## WSn2 (space group P6222), (0001) surface, 5.0 Å film
DFT (PBEsol) results
work function φ: 4.30 eV

## bcc Fe(0 0 1) surface (space group Im-3m), 4.3 Å thin film
DFT (PBEsol) results
work function φ: 3.38 eV
experiment: work function 4.68 eV (bcc, single crystal, (001) face)

## Bi2O2Te(1 0 0) surface (space group I4/mmm), 5.9 Å thin film
DFT (PBE) results
work function φ: 3.72 eV

## Fe2Co(0 1 0) surface (space group Fmmm), 9.9 Å thin film
AM05 results
work function φ: 4.63 eV

## Nb2CS2, sheet
DFT (PBEsol) results
work function φ: 5.56 eV

## InSbTe3 (space group R3m), sheet, 2-layer-thick film
PBE+D3(BJ) results
remark: doubtful
work function φ: 5.07 eV

## PtNiSi2 (space group Pmn21), (100) surface, 5.2 Å film
DFT-LDA results
work function φ: 4.95 eV

## pyrite IrO2(1 1 0) surface, 3.4 Å thin film
DFT (PBEsol) results
work function φ: 5.06 eV

## PdNiGaAl(1 1 0) surface (space group P4mm), 8.3 Å thin film
DFT (PBE) results
work function φ: 4.57 eV

## body-centered cubic Au(1 1 1) surface, 13.1 Å thin film
DFT (PBEsol) results
work function φ: 5.06 eV
experiment: Au (fcc, Fm-3m): work function 5.31 eV ((111) face)

## body-centered cubic K(0 0 1) surface, 15.6 Å thin film
r2SCAN meta-GGA results
work function φ: 2.17 eV
experiment: K (Im-3m): work function 2.3 eV (approximate)

## Ge3C(11-20) surface (space group P-6m2), 3.6 Å thin film
DFT (PBE) results
work function φ: 4.58 eV